Calculated properties

| Formula | Space group | System | Functional | Remark | Result |
|---|---|---|---|---|---|
| AlIn₄P₄Sb | Imm2 | - | SevenNet-l3i5 (machine-learned potential) | - | isotropic shear modulus μ (Hill approximation) 29.48 GPa; VRH-averaged elastic modulus E 75.81 GPa; isotropic Poisson ratio (VRH) 0.286; empirical Vickers hardness estimate 4.451 GPa; vL (polycrystal) 4.676 km s⁻¹; polycrystalline transverse sound velocity 2.560 km s⁻¹ |
| CS₂ (carbon disulphide) | Cmce | 4 GPa | r2SCAN+D3(BJ) | - | isotropic shear modulus μ (Hill approximation) 8.82 GPa; VRH-averaged elastic modulus E 23.94 GPa; isotropic Poisson ratio (VRH) 0.357 |
| GeLaMn₂Si | I4mm | - | PET-OMat-S (machine-learned potential) | - | isotropic shear modulus μ (Hill approximation) 58.96 GPa; VRH-averaged elastic modulus E 148.1 GPa; C11 163.8 GPa; C12 80.58 GPa; C13 75.89 GPa; C33 126.6 GPa |
| MgHgMn2Te4 | R3m | - | HSE06 | not the ground state | isotropic shear modulus μ (Hill approximation) 13.77 GPa; VRH-averaged elastic modulus E 37.03 GPa; C11 62.88 GPa; C12 31.30 GPa; C13 26.46 GPa; C33 62.45 GPa |
| MnRuSi₂ | P2₁ | - | PET-OMat-S (machine-learned potential) | - | isotropic shear modulus μ (Hill approximation) 99.85 GPa; VRH-averaged elastic modulus E 249.6 GPa; isotropic Poisson ratio (VRH) 0.250; vL (polycrystal) 6.525 km s⁻¹; polycrystalline transverse sound velocity 3.767 km s⁻¹; Debye temperature from elastic constants 536.2 K |
| AuBi₂CuSr₄ | P4/mmm | - | r2SCAN | - | isotropic shear modulus μ (Hill approximation) 21.62 GPa; VRH-averaged elastic modulus E 54.26 GPa; C11 64.74 GPa; C12 30.65 GPa; C13 15.88 GPa |
| AuNb | Pnma | - | PET-OMat-S (machine-learned potential) | - | isotropic shear modulus μ (Hill approximation) 54.94 GPa; VRH-averaged elastic modulus E 149.0 GPa; isotropic Poisson ratio (VRH) 0.356; vL (polycrystal) 4.292 km s⁻¹; polycrystalline transverse sound velocity 2.028 km s⁻¹; Debye temperature from elastic constants 259.2 K |
| CaCu₃Si₂ | P6/mmm | - | SevenNet-l3i5 (machine-learned potential) | - | isotropic shear modulus μ (Hill approximation) 38.03 GPa; VRH-averaged elastic modulus E 101.1 GPa; C11 126.9 GPa; C12 71.63 GPa; C13 77.28 GPa; C33 206.6 GPa |
| Fe₆GeIn | P4/mmm | - | PET-OMat-S (machine-learned potential) | - | isotropic shear modulus μ (Hill approximation) 54.43 GPa; VRH-averaged elastic modulus E 142.7 GPa; C11 157.7 GPa; C12 107.8 GPa; C13 111.1 GPa; C33 155.6 GPa |
| La4ZnNi3O10 | P-1 | - | PET-OMat-S (machine-learned potential) | - | isotropic shear modulus μ (Hill approximation) 43.50 GPa; VRH-averaged elastic modulus E 116.5 GPa; isotropic Poisson ratio (VRH) 0.340; vL (polycrystal) 5.228 km s⁻¹; polycrystalline transverse sound velocity 2.577 km s⁻¹; Debye temperature from elastic constants 362.0 K |
| P₂Ru₂Ta | P3̄m1 | - | SevenNet-l3i5 (machine-learned potential) | - | isotropic shear modulus μ (Hill approximation) 47.24 GPa; VRH-averaged elastic modulus E 132.2 GPa; C11 286.8 GPa; C12 237.4 GPa; C13 156.4 GPa; C33 313.0 GPa |
| BiI₆MgTl | P312 | - | MACE-MPA-0 (machine-learned potential) | - | isotropic shear modulus μ (Hill approximation) 4.59 GPa; VRH-averaged elastic modulus E 12.11 GPa; C11 23.02 GPa; C12 11.36 GPa; C13 7.24 GPa; C33 11.43 GPa |
| Ge₂MnNiSr | C2 | - | PET-OMat-S (machine-learned potential) | - | isotropic shear modulus μ (Hill approximation) 34.20 GPa; VRH-averaged elastic modulus E 83.27 GPa; highest Γ-point phonon frequency of the simulation cell 257.5 cm-1; total energy with respect to the I4̄m2-ordered phase 19.45 meV atom⁻¹; isotropic Poisson ratio (VRH) 0.217; vL (polycrystal) 3.915 km s⁻¹ |
| Al₄Ir₄Mn₂NiPtZr₄ | I4̄2m | - | MACE-MPA-0 (machine-learned potential) | - | isotropic shear modulus μ (Hill approximation) 40.92 GPa; VRH-averaged elastic modulus E 113.6 GPa; C11 216.8 GPa; C12 129.3 GPa; C13 163.1 GPa; C33 176.4 GPa |
| rhombohedral Lu6MoO12 | R-3 | - | r2SCAN | - | isotropic shear modulus μ (Hill approximation) 72.56 GPa; VRH-averaged elastic modulus E 189.8 GPa; C11 254.6 GPa; C12 134.6 GPa; C13 102.0 GPa |
| As₅Ga₆Sb | P3m1 | constrained to the Al₆As₅Sb lattice | PBEsol | - | isotropic shear modulus μ (Hill approximation) 38.25 GPa; VRH-averaged elastic modulus E 95.30 GPa; C11 118.4 GPa; C12 38.85 GPa; C13 29.55 GPa; C33 129.9 GPa |